compound; symmetry; case; method; remark; result
m-O2Zr; -; Nb–Sr defect pair (NbZr–SrZr), charge 0, spin 1/2, about C1 symmetry, nucleus: Zr with 7 O at 1.98 to 2.49 Å, 2.1 Å from the atom with the most spin; HSE; this charge is never the stable one; "⁹¹Zr quadrupole coupling constant CQ -53.1 MHz; EFG asymmetry (Vxx − Vyy)/Vzz 0.12; Voronoi atomic spin population ρ -0.015 electrons; l = 0 projected spin population in the atom's PAW sphere -0.003 electrons; d-projected spin magnetization within the atom's PAW sphere -0.011 electrons"
HfZrO4; Pc; W on Hf's site next to a vacancy of Hf, polar orthorhombic phase, Hf and Zr in alternate (001) planes, charge -1, spin 1/2, about C1 symmetry, nucleus: Zr with 7 O at 2.01 to 2.28 Å, 2.15 Å from the atom with the most spin; PBEsol on HSE06 geometries; this charge is never the stable one; "⁹¹Zr quadrupole coupling constant CQ -14.7 MHz; Voronoi atomic spin population ρ -0.009 electrons"